Computed values

A neutral Se vacancy in AgCd2AlSe4 (space group I-42m) (32-atom cell) was studied in HSEsol, where its calculated widest gap near the Fermi level equals 1.931 eV and its calculated gap between filled and empty levels equals 1.931 eV.
Within GGA-PBEsol, Ga2 Ir3 Zn1 (space group P4/mmm) is found to have a density of states within about 0.2 eV of the Fermi level of 0.187 states/eV per atom, a shear modulus (Hill average) of 101.6 GPa, a Young's modulus (Hill average) of 267.8 GPa, an elastic constant C11 of 370.2 GPa, an elastic constant C12 of 185.8 GPa and an elastic constant C13 of 181.0 GPa.
Within r²SCAN+SOC, the K_{Ba} defect in Ba1 Ga6 Ir1 (space group P4/mmm) (1 in 4) is found to have a density of states within about 0.4 eV of the Fermi level of 0.378 states/eV per atom.
Within HSE, the (101̄1) surface plane of In2 Mg7 (space group P3̄1m) (8.1 Å film) is found to have a calculated band gap of 0.00 eV.
The (110) surface plane of CsCl-type ZrCo (6.7 Å film) was studied in GGA-PBEsol (remark: not the ground state), where its work function equals 3.92 eV.
Within mBEEF, the Sn_{Ge} defect in As2 Ge2 Te5 (space group P3̄m1) (25% Sn) is found to have a calculated widest gap near the Fermi level of 0.246 eV and a calculated gap between filled and empty levels of 0.246 eV.
When bulk C1 Hf2 In1 (211 MAX phase, P63/mmc) is measured, the band gap is 0 eV (a metal, no gap). The (112̄0) surface plane of C1 Hf2 In1 (space group R3m) (8.2 Å film) was studied in HSE, where its calculated band gap equals 0.00 eV.
The (100) surface plane of Cs1 Nb1 Te4 Tl2 (space group I4̄2m) (8.2 Å film) was studied in HSE, where its calculated smallest direct gap equals 2.161 eV.
Within r²SCAN, the K_{Ba} defect in Ba1 Cu1 O7 P2 (space group P1̄) (1 in 4) is found to have a lattice constant a of 5.175 Å, a lattice constant b of 7.417 Å, a lattice constant c of 7.643 Å, a mean distance from the doped site to its 10 nearest neighbours of 2.928 Å and a change in volume per atom of -0.635 %.
Measurements on RuO2 (P42/mnm) find a work function of 4.95 eV (uniformly oxidised above 600 C). Within GGA-PBEsol, the (110) surface plane of rutile-type RuO₂ (9.5 Å film) is found to have a work function of 5.31 eV.
A neutral Ge vacancy (9-fold site) in BaRh6Ge4 (space group P-6m2) (33-atom cell, from the pure elements) was studied in GGA-PBEsol, where its defect formation energy equals 4.65 eV.
Within BEEF-vdW, the neutral V_{Cu} defect in Al6 Cu3 Sr2 (space group P31m) (33-atom cell, from the pure elements) (remark: doubtful: it includes the strain energy of another functional's geometry) is found to have a defect formation energy of 0.97 eV.
Within DFT-LDA, the (101̄0) surface plane of Ge2 Pt2 Zn1 (space group P3̄m1) (11.2 Å film) (remark: doubtful: it includes the strain energy of another functional's geometry) is found to have a surface energy of 1.56 J/m².
Within r²SCAN, the Tl_{In} defect in In1 Mg4 Pd3 (space group P4/mmm) (25% Tl) is found to have a density of states within about 0.4 eV of the Fermi level of 0.322 states/eV per atom.
Within GGA-PBEsol, the (101̄0) surface plane of Au2 U1 (space group P6/mmm) (12.4 Å film) (remark: not the ground state) is found to have a density of states within about 0.2 eV of the Fermi level of 1.859 states/eV per atom, a spin polarisation near the Fermi level of 73.89 % and a largest spin moment on one atom of 2.475 μB.
The (100) surface plane of In1 Pd2 Si1 Sr1 (space group P4/nmm) (4.3 Å film) was studied in HISS (remark: doubtful), where its work function equals 3.33 eV.
Within HSE, the (101) surface of BaAl2Te4 (space group P4/nbm) (5.2 Å film) is found to have a calculated band gap of 2.84 eV.
The (001) surface of NiSbTe (space group P213) (9.4 Å film) was studied in GGA-PBEsol, where its density of states within about 0.2 eV of the Fermi level equals 0.448 states/eV per atom.
Within HSE, the (001) surface plane of Rb2 Te5 (space group C2/m) (15.3 Å film) is found to have a mean distance to the nearest neighbour of 3.079 Å, a distance between the film's outermost nuclei of 13.44 Å and a shortest distance between two atoms of 2.787 Å.
The neutral Irᵢ defect in Ge3 Ir4 Sc1 Sr2 (space group P4̄m2) (30-atom cell) was studied in HSE, where its density of states within about 0.4 eV of the Fermi level equals 0.316 states/eV per atom.
Within optPBE-vdW, the Sn_{Ga} defect in Ga1 In1 La2 (space group P4/mmm) (1 in 8) is found to have a density of states within about 0.4 eV of the Fermi level of 0.771 states/eV per atom.
The (100) surface plane of Br1 Cs2 I3 Sn1 (space group Immm) (14.4 Å film) was studied in HISS (remark: doubtful: it includes the strain energy of another functional's geometry), where its surface energy equals 0.10 J/m².
Within PET-OMat-S (machine-learned potential), Co1 Ru3 Si5 W1 (space group P4mm) is found to have an energy of formation of -0.41 eV per atom.
A (10-10) film of GdLa2O3 (about 9 Å thick (on the ordered crystal's own axes), with Y for the outermost La) was studied in r²SCAN, where its density of states within about 0.2 eV of the Fermi level equals 0.304 states/eV per atom, its spin polarisation near the Fermi level equals -17.99 % and its largest spin moment on one atom equals 6.968 μB.
Within HSE, the Te_{Sb} defect (site 1 of 3) in Al2 In2 P1 Sb3 (space group P1) (1 in 12) is found to have a calculated widest gap near the Fermi level of 0.704 eV and a calculated gap between filled and empty levels of 0.000 eV.
Within DD-r²SCANH, Ge1 O8 Si1 Sr4 (space group Cmmm) is found to have a calculated band gap of 6.46 eV.
Within PET-OMat-S (machine-learned potential), a neutral Y interstitial in YGaAl2 (space group P4/mmm) (32-atom cell, from the pure elements) is found to have a defect formation energy of 0.78 eV.
A neutral O vacancy (site 4 of 4) in Cs2V5O13 (space group I4mm) (40-atom cell, from the pure elements) was studied in r²SCAN, where its defect formation energy equals 5.40 eV.
The (001) surface of alpha-AgVO3 (space group C2/c) (7.9 Å film) was studied in r²SCAN+D3(BJ), where its ionization potential equals 6.91 eV.
Ru9Ir (space group P-6m2) was studied in GGA-PBEsol, where its energy of formation equals -0.01 eV per atom.
The Hf_{Ti} defect in Cu1 Rh1 Sn1 Ti1 (space group F4̄3m) (1 in 8) was studied in revPBE0, where its calculated widest gap near the Fermi level equals 0.875 eV and its calculated gap between filled and empty levels equals 0.875 eV.
In2 Se1 Ti6 (space group Fm3̄m) was studied in HSE, where its volume equals 18.7 Å³ per atom.